Computed values

crystal  symmetry  case  theory  remark  result
RbCaF3  P4/mbm  (100) surface, film thickness 12.5 Å  DFT (PBEsol)  -  ionization energy 7.32 eV
TaVCrC2  R3m  -  optPBE-vdW  -  density of states within about 0.2 eV of the Fermi level 0.711 states/eV per atom
Zr3Fe2Rh  -  thin (110)-oriented layer, film thickness ~9 Å, {110}-oriented with respect to the parent cubic axes, Co in place of the outermost Fe  HSE12  -  density of states within about 0.2 eV of the Fermi level 0.346 states/eV per atom; spin polarisation near the Fermi level -5.97 %; largest spin moment on one atom 2.205 μB
In2Se  Cmcm  (001) surface, film thickness 12.0 Å  hybrid DFT (HSE06)  -  calculated band gap 0.00 eV
L12 Cu3Zn  -  (111) surface, film thickness 6.3 Å  MVS  doubtful: the k-mesh, or the interpolation on it, may be too coarse  density of states within about 0.2 eV of the Fermi level 0.372 states/eV per atom
Ge7S2Se2Te3  Cm  neutral Cu_i, 56-atom simulation cell, with respect to the elemental phases  DFT (LDA)  doubtful: it includes the strain energy of another functional's geometry  formation energy 1.32 eV
Ca4Ag3Ge  R-3m  neutral V_Ca (8-fold site), 32-atom simulation cell, with respect to the elemental phases  mBEEF  doubtful: it includes the strain energy of another functional's geometry  formation energy 1.56 eV
geikielite (MgTiO3)  -  Ru_Ti, 1 in every 14 substituted  PBEsol+DMFT  -  largest lasting moment of a d shell in the paramagnet 1.658 μB; largest instantaneous moment of a d shell 2.017 μB
Ga3Al4N7  R-3m  -  r²SCANh  -  calculated widest gap near the Fermi level 4.086 eV; calculated gap between filled and empty levels 4.086 eV
Cs3ReO4  Imm2  F_O (5-fold site), 1 in every 16 substituted  DFT (r2SCAN)  -  calculated widest gap near the Fermi level 1.584 eV; calculated gap between filled and empty levels 1.584 eV
SnCdHg2S4  I-4  -  HSEsol  -  calculated band gap 1.48 eV
ordered LaPt2Ga1.5Al0.5  P-4m2  -  DFT (r2SCAN)  -  density of states within about 0.4 eV of the Fermi level 0.635 states/eV per atom
Li2PdI6  P-31m  -  mBEEF  doubtful  hole mass (harmonic mean over directions) 0.738 m_e
La2AgAl7  P-4m2  Sn_Al (site 2 of 5), 1 in every 28 substituted  DFT (PBEsol)  -  density of states within about 0.4 eV of the Fermi level 0.411 states/eV per atom
Ni4Al  I4/m  -  PET-OMat-S (machine-learned potential)  without LO-TO splitting  highest zone-center phonon 328 cm⁻¹
Fe6Ge2P  P-62m  (10-10) surface, film thickness 16.4 Å  hybrid DFT (HSE06)  -  work function 4.51 eV
W3MoS4Te4  Cm  -  r²SCAN+rVV10  -  lattice constant a 14.22 Å; lattice constant b 3.355 Å; lattice constant c 11.60 Å; density 7.841 g/cm³; mean distance to the nearest neighbour 2.525 Å; β of the conventional cell 100.1 °
GeTe  R-3m  2D sheet, 3-layer-thick film  r²SCAN+rVV10  -  ionization energy 4.11 eV
Cd3PbTa4O14  R-3m  -  vdW-DF2  -  calculated band gap 2.24 eV
V2CSn MAX phase  -  -  hybrid DFT (HSE06)  doubtful: it includes the strain energy of another functional's geometry  formation energy -0.42 eV per atom
LaAuSi  P-6m2  Sr substituting for La, 1 in 8  DFT (r2SCAN)  -  substitution energy 0.70 eV
MgFePO5  P1  -  r²SCANh  -  calculated widest gap near the Fermi level 2.801 eV; calculated gap between filled and empty levels 2.801 eV; largest spin moment on one atom 4.010 μB
ordered TiIn0.8Al0.2  P4/mmm  (101) surface, film thickness 11.6 Å  hybrid DFT (HSE06)  -  density of states within about 0.2 eV of the Fermi level 0.568 states/eV per atom
NiPd7B4  Cm  -  hybrid DFT (HSE06)  doubtful: it includes the strain energy of another functional's geometry  formation energy -0.33 eV per atom